First-principles data

compound  space group  case  method  remark  result
LiAgAl2S4  No. 82  neutral native Al interstitial, 32-atom cell, from the pure elements  DFT-HSE06  doubtful: it includes the strain energy of another functional's geometry  formation enthalpy 4.25 eV
(100) Cu8Se surface  No. 139  15.6 Å film  DFT-r2SCAN  -  ⟨dNN⟩ 2.464 Å; z_max − z_min of the slab's atomic positions 15.65 Å; smallest interatomic separation 2.364 Å
AuAgSb  No. 216  -  DFT-PBEsol  -  DOS within ~0.2 eV of EF 0.329 states/eV per atom; mean Fermi speed 9.797 10⁵ m/s; G_Hill 6.09 GPa; VRH-averaged elastic modulus E 17.89 GPa; elastic modulus C11 101.2 GPa; elastic modulus C12 93.36 GPa
Ba2CuAgNi2F12  No. 5  -  DFT-HSE06  -  calculated electronic band gap 1.22 eV
Hf5Ge4  No. 193  neutral Hf vacancy defect (8-fold site), 36-atom cell  N12  -  DOS within ~0.4 eV of EF 0.457 states/eV per atom
V4PS8  No. 216  Cr-for-vanadium substitution, 1 in 8  DFT-PBEsol  -  unit-cell parameter a 9.424 Å; ⟨d⟩ from the doped site to its 9 NNs 2.441 Å; per-atom volume change ΔV/V0 -0.482 %
YPSe4  -  Sb-for-P substitution in a sheet, 1 in 6  DFT-HSE06  -  calculated widest DOS gap near the Fermi level EF 2.279 eV; calculated ε(lowest unoccupied) − ε(highest occupied) 2.279 eV
rock-salt TaC  Fm-3m  Cd substituting for Ta, 1 in 27  DFT-HSE06  -  DOS within ~0.4 eV of EF 0.225 states/eV per atom